Calculated properties

Task: estimate the r2SCAN+rVV10 result for Tl2Hg2PdBr8 in C2/m.
Answer: mean Bader charge (Tl) 0.72 e, mean Bader charge (Hg) 0.71 e, mean Bader charge (Pd) 0.46 e and mean Bader charge (Br) -0.42 e

Q: What does r2SCAN+rVV10 give for Sr4PI5 in C2/m?
A: The mean Bader charge (Sr) is 1.50 e, the mean Bader charge (P) is -2.06 e and the mean Bader charge (I) is -0.78 e.

Q: What does r2SCAN meta-GGA give for Na2LiCuF6 in P21/c?
A: The mean Bader charge (Na) is 0.91 e, the mean Bader charge (Li) is 0.92 e, the mean Bader charge (Cu) is 1.74 e and the mean Bader charge (F) is -0.75 e.

Task: estimate the r2SCAN meta-GGA result for Ti6FeZn in I4/mmm.
Answer: mean Bader charge (Ti) 0.44 e, mean Bader charge (Fe) -1.43 e and mean Bader charge (Zn) -1.19 e

Task: estimate the r2SCAN meta-GGA result for CaBe13 in Fm-3c.
Answer: mean Bader charge (Ca) 1.33 e and mean Bader charge (Be) -0.10 e

Task: estimate the r2SCAN+rVV10 result for CsGdTe2 in R-3m.
Answer: mean Bader charge (Cs) 0.76 e, mean Bader charge (Gd) 1.78 e and mean Bader charge (Te) -1.27 e

Q: What does r2SCAN meta-GGA give for Mg8Ag6Sn in R-3?
A: The mean Bader charge (Mg) is 1.47 e, the mean Bader charge (Ag) is -1.92 e and the mean Bader charge (Sn) is -0.21 e.

Q: What does r2SCAN meta-GGA give for Ni3Sn2As2 in R-3m?
A: The mean Bader charge (Ni) is -0.13 e, the mean Bader charge (Sn) is 0.63 e and the mean Bader charge (As) is -0.44 e.

Q: What does r2SCAN meta-GGA give for Sc2Mn12GaGe11 in P-6m2?
A: The mean Bader charge (Sc) is 1.56 e, the mean Bader charge (Mn) is 0.25 e, the mean Bader charge (Ga) is 0.01 e and the mean Bader charge (Ge) is -0.56 e.

Task: estimate the r2SCAN+rVV10 result for BaAg2SiTe3S in Cm.
Answer: mean Bader charge (Ag) 0.22 e, mean Bader charge (Ba) 1.46 e, mean Bader charge (Si) 1.47 e, mean Bader charge (Te) -0.70 e and mean Bader charge (S) -1.26 e

Q: What does r2SCAN+rVV10 give for BaAg2SiTe2Se2 in C2?
A: The mean Bader charge (Ag) is 0.22 e, the mean Bader charge (Ba) is 1.46 e, the mean Bader charge (Si) is 1.60 e, the mean Bader charge (Te) is -0.68 e and the mean Bader charge (Se) is -1.07 e.

Q: What does r2SCAN meta-GGA give for K2Ag in P6/mmm?
A: The mean Bader charge (K) is 0.64 e and the mean Bader charge (Ag) is -1.29 e.

Task: estimate the r2SCAN meta-GGA result for BaAc2H8 in Immm.
Answer: mean Bader charge (Ba) 1.43 e, mean Bader charge (Ac) 2.02 e and mean Bader charge (H) -0.68 e

Task: estimate the r2SCAN meta-GGA result for Sc4Pd15Sn in P4/mmm.
Answer: mean Bader charge (Sc) 1.66 e, mean Bader charge (Pd) -0.50 e and mean Bader charge (Sn) 0.88 e

Task: estimate the r2SCAN meta-GGA result for ZnZrO3 in R-3c.
Answer: mean Bader charge (Zn) 1.31 e, mean Bader charge (Zr) 2.71 e and mean Bader charge (O) -1.34 e

Q: What does r2SCAN+rVV10 give for BaSrAs2 in P-62m?
A: The mean Bader charge (Ba) is 1.27 e, the mean Bader charge (Sr) is 1.43 e and the mean Bader charge (As) is -1.35 e.

Q: What does r2SCAN meta-GGA give for Ba4Mg3Au in P4/mmm?
A: The mean Bader charge (Ba) is 0.98 e, the mean Bader charge (Mg) is -0.83 e and the mean Bader charge (Au) is -1.41 e.

Task: estimate the r2SCAN+rVV10 result for Ba4SiAs4 in P42/nmc.
Answer: mean Bader charge (Ba) 1.32 e, mean Bader charge (Si) 0.77 e and mean Bader charge (As) -1.52 e

Task: estimate the r2SCAN+rVV10 result for SrTe3S6 in Cmc21.
Answer: mean Bader charge (Sr) 1.59 e, mean Bader charge (Te) 1.03 e and mean Bader charge (S) -0.78 e

Task: estimate the r2SCAN meta-GGA result for V5Ge in Cmmm.
Answer: mean Bader charge (V) 0.25 e and mean Bader charge (Ge) -1.23 e

Task: estimate the r2SCAN meta-GGA result for MgAg5 in Cmmm.
Answer: mean Bader charge (Mg) 1.57 e and mean Bader charge (Ag) -0.31 e

Q: What does r2SCAN meta-GGA give for Sr2Ir2In in Immm?
A: The mean Bader charge (Sr) is 1.32 e, the mean Bader charge (Ir) is -1.38 e and the mean Bader charge (In) is 0.12 e.

Q: What does r2SCAN+rVV10 give for NiIrSb6 in C2/m?
A: The mean Bader charge (Ni) is -0.24 e, the mean Bader charge (Ir) is -0.89 e and the mean Bader charge (Sb) is 0.19 e.

Task: estimate the r2SCAN meta-GGA result for Mg8Al in I4/mmm.
Answer: mean Bader charge (Mg) 0.49 e and mean Bader charge (Al) -3.91 e